DFT results

crystal, symmetry, system, method, result
aluminum, Fm-3m, "interstitial O at the 1/2⟨110⟩ edge dislocation, Burgers vector 1/2⟨110⟩, line along ⟨112⟩, glide plane (111), one defect per 9.8 Å of line", PBEsol, distance between O and its closest neighboring atom in the bulk 1.88 Å; Löwdin charge of O in the bulk -0.74 e
iridium, Fm-3m, "interstitial O at the 1/2⟨110⟩ edge dislocation, Burgers vector 1/2⟨110⟩, line along ⟨112⟩, glide plane (111), one defect per 9.4 Å of line", PBEsol, distance between O and its closest neighboring atom in the bulk 1.93 Å; Löwdin charge of O in the bulk -0.57 e
W, Im-3m, "interstitial O at the 1/2⟨111⟩ screw dislocation, Burgers vector 1/2⟨111⟩, line along ⟨111⟩, one defect per 8.2 Å of line", PBEsol, d_NN(O) at the dislocation core 2.11 Å; q_Löwdin(O) at the dislocation core -0.56 e; distance from the dislocation core center to the most stable site 1.5 Å; excess Voronoi volume of its most stable site in the clean dislocation core 2.8 %